{"compound": "Rb2Mg2BiAs", "space_group": "No. 74", "method": "CAM-B3LYP", "remark": "doubtful: it includes the strain energy of another functional's geometry", "energy relative to the composition-weighted average of RbMgAs and RbMgBi in their P4/nmm forms [meV atom⁻¹]": 14.80}